With r2SCAN, we obtain for the (110) facet of BaO5Ra2Ti (space group P4mm, #99) a surface formation energy of 0.66 J m⁻².
Calculations on the (10-10) facet of B2Rh3Y (space group P6/mmm, #191) with r²SCAN+rVV10 yield a surface formation energy of 2.45 J m⁻².
Calculations on the (100) surface of TiIrGe (space group Pnma) with r2SCAN yield a surface formation energy of 1.77 J m⁻².
Calculations on the (0001) surface of Cs2PbB6O12 (space group R-3) with r²SCAN+rVV10 yield a surface formation energy of 0.25 J m⁻².
With r²SCAN+rVV10, we obtain for the (150) facet of Ca2InN (space group Cmcm, #63) a surface formation energy of 0.77 J m⁻².
Calculations on the (100) facet of Se8Th7 (space group Fm-3m, #225) with r²SCAN+rVV10 yield a surface formation energy of 0.90 J m⁻².
Calculations on the (31-1) surface of CsSiHSe (space group C2/m) with r²SCAN+rVV10 yield a surface formation energy of 0.35 J m⁻².
Calculations on the (001) facet of CsLa3SbTe (space group I4/mmm, #139) with PBE yield a surface formation energy of 0.07 J m⁻².
With PBE, we obtain for the (001) facet of CsP2W2 (space group I4/mmm, #139) (differently terminated) a surface formation energy of 0.72 J m⁻².
With r²SCAN+rVV10, we obtain for the (100) facet of AlCsS4Zn2 (space group Ima2, #46) a surface formation energy of 0.28 J m⁻².
Calculations on the (001) facet of ClLaN (space group C2/m, #12) with r²SCAN+rVV10 yield a surface formation energy of 0.22 J m⁻².
Calculations on the (001) facet of H2Li3Pd2 (space group I4/mmm, #139) with r2SCAN yield a surface formation energy of 0.34 J m⁻².
With r2SCAN, we obtain for the (100) facet of LiLuO2 (space group I41/amd, #141) a surface formation energy of 1.04 J m⁻².
With PBE, we obtain for the (010) facet of AuBa4CsPt4 (space group Cmc21, #36) a surface formation energy of 0.13 J m⁻².
With r2SCAN, we obtain for the (51-1) surface of HfZr2 (space group C2/m) a surface formation energy of 1.91 J m⁻².
With r2SCAN, we obtain for the (100) facet of NiRuY2 (space group Pm-3m, #221) a surface formation energy of 1.80 J m⁻².